* amorphous InGaZnO4, O atom (bonded to 2 In and 2 Ga; 3.28 Å from the defect) at an O vacancy (charge +2; the missing O was bonded to 1 In, 1 Ga and 2 Zn; nearest metals Zn at 1.9 Å, Ga at 2.1 Å, Zn at 2.5 Å, In at 3.0 Å and Ga at 3.1 Å): LAK on r2SCAN geometries (remark: such values missed their lab check; a learned potential made the glass; the sign means little, as η is near 1) ¹⁷O quadrupole coupling constant (C_Q) -3.05 MHz
* In-Ga-O in the amorphous phase (In:Ga at. ratio 1:1), O atom (bonded to 2 In and 1 Ga; 3.71 Å from the defect) at interstitial H (charge -1; as a hydroxyl; nearest metals Ga at 2.4 Å, Ga at 2.5 Å, Ga at 2.5 Å, Ga at 2.8 Å and In at 2.9 Å): LAK on r2SCAN geometries (remark: such values missed their lab check; a learned potential made the glass; it may ionize in a larger cell; metals trap two of the electrons, and in HSE06 such forms are almost never as stable as charge +1; includes a lasting rearrangement of the glass) ¹⁷O quadrupole coupling constant (C_Q) 5.14 MHz
* amorphous mixed oxide of indium, gallium and zinc in the atomic proportions 5:1:6, O atom (of a hydroxyl; neighbours In at 2.16 Å (which has 6 O), Zn at 2.16 Å (5 O), Zn at 2.18 Å (5 O); H at 0.966 Å; 0.97 Å from the defect) at interstitial H (charge +1; as a hydroxyl; nearest metals Zn at 2.6 Å, Zn at 2.6 Å, In at 2.6 Å, Zn at 2.8 Å and Zn at 2.8 Å): LAK on r2SCAN geometries (remark: such values missed their lab check; a learned potential made the glass; includes a lasting rearrangement of the glass) ¹⁷O quadrupole coupling constant (C_Q) -7.37 MHz, η (EFG) 0.55